{"compound": "amorphous phase of In-Ga-Zn-O with 2:1:3 cation stoichiometry", "system": "O atom (bonded to 3 Zn; 3.60 Å from the defect) at an O vacancy (charge +2; the missing O was bonded to 2 In and 1 Zn; nearest metals Zn at 2.3 Å, In at 2.3 Å, In at 2.8 Å, In at 3.1 Å and In at 3.2 Å)", "method": "r²SCAN", "remark": "not checked against measurements; a learned potential made the glass; without the cell's charged background, about 0.2 eV higher per unit of positive charge; with the core hole its sign may differ", "initial-state O 1s core-level shift (CLS) from the mean O binding energy in the defect-free film [eV]": -0.53, "initial-state O 1s core-level shift (CLS) from the same atom's binding energy in the pristine structure [eV]": 0.05}
{"compound": "amorphous In-Ga-Zn oxide (In:Ga:Zn = 3:2:1)", "system": "O atom (bonded to 1 In, 2 Ga and 1 Zn; 2.46 Å from the defect) at an O vacancy holding one H (charge -1; as H on metal; the missing O was bonded to 2 In, 1 Ga and 1 Zn; nearest metals Zn at 1.8 Å, Ga at 2.0 Å, In at 2.2 Å, In at 2.6 Å and In at 3.3 Å)", "method": "r²SCAN", "remark": "not checked against measurements; a learned potential made the glass; it may ionize in a larger cell; metals trap two of the electrons, and in HSE06 such forms are almost never as stable as charge +1; includes a lasting rearrangement of the glass; without the cell's charged background, about 0.2 eV higher per unit of positive charge; with the core hole its sign may differ", "initial-state O 1s core-level shift (CLS) from the mean O binding energy in the defect-free film [eV]": 0.33, "initial-state O 1s core-level shift (CLS) from the same atom's binding energy in the pristine structure [eV]": 0.24}
{"compound": "amorphous phase of In-Ga-Zn-O with 1:4:1 cation stoichiometry", "system": "O atom (bonded to 2 Ga and 1 Zn; to 2 Ga and 2 Zn without the defect; 2.92 Å from the defect) at an O vacancy (charge 0; the missing O was bonded to 1 Ga and 2 Zn; nearest metals Zn at 1.5 Å, Ga at 1.7 Å, Zn at 1.9 Å, Ga at 3.2 Å and In at 3.6 Å)", "method": "r²SCAN", "remark": "not checked against measurements; a learned potential made the glass; includes a lasting rearrangement of the glass; with the core hole its sign may differ", "initial-state O 1s core-level shift (CLS) from the mean O binding energy in the defect-free film [eV]": 0.20, "initial-state O 1s core-level shift (CLS) from the same atom's binding energy in the pristine structure [eV]": -0.09}
{"compound": "amorphous-phase Ga₂O₃", "system": "O atom (of a hydroxyl; neighbours Ga at 1.99 Å (which has 5 O), Ga at 2.04 Å (5 O), Ga at 2.04 Å (5 O); H at 1.011 Å; 1.01 Å from the defect) at interstitial H (charge -1; as a hydroxyl; nearest metals Ga at 2.4 Å, Ga at 2.5 Å, Ga at 2.6 Å, Ga at 2.6 Å and Ga at 2.9 Å)", "method": "r²SCAN", "remark": "not checked against measurements; a learned potential made the glass; metals trap two of the electrons; includes a lasting rearrangement of the glass; without the cell's charged background, about 0.2 eV higher per unit of positive charge; with the core hole its sign may differ", "initial-state O 1s core-level shift (CLS) from the mean O binding energy in the defect-free film [eV]": -0.22, "initial-state O 1s core-level shift (CLS) from the same atom's binding energy in the pristine structure [eV]": -0.55}